DFT results

1. monoclinic LaBa₂SbO₆ (C2/m), under an applied pressure of 3 GPa: PW91 volume 16.3 Å³ per atom